ωB97M-V//ωB97X-D3(BJ) predicts that the gas-phase dissociation V(OMe)4⁻ → V(OMe)3 + OCH3⁻ (remark: not checked against measurements) has a dissociation energy at 0 K of 3.31 eV.
HSE06 gives a pair made of an O interstitial and Al incorporated on the Si sublattice (O_i–Al_Si) in β-Si3N4 (in its lowest form at each charge) (remark: not checked against measurements) a ΔV_rel (q = -1, EF = EV) of 6.7 Å3, a V_rel (q = -1, EF = CBM) of 4.5 Å3, a strain derivative of the defect formation energy, dE_f/dε, for biaxial tension in the (001) plane, q = -1, EF at the VBM of -120 meV/%, a minimum ∂E_form/∂ε over orientations, uniaxial tension along [100] with lateral relaxation, charge state -1, Fermi level at Ev of -85 meV/% and a maximum strain derivative of the defect formation energy over orientations, uniaxial tension along [100], charge state -1, Fermi level at the VBM of -8 meV/%.
ωB97X-D3(BJ) predicts that gaseous YBr⁻ (doublet, anion of: yttrium monobromide) has an Y partial atomic charge (Hirshfeld) of -0.56 e, a Br partial atomic charge (Hirshfeld) of -0.44 e, a Hirshfeld spin on Y of 0.98 and a Hirshfeld spin on Br of 0.02.
PBE0-D3(BJ)//ωB97X-D3(BJ) predicts that dissociative electron ionisation of an isolated GeF4 molecule giving neutral GeF3, F⁺ and 2 outgoing electrons (remark: not checked against measurements) has a 0 K thermochemical limit for the reaction of 22.52 eV.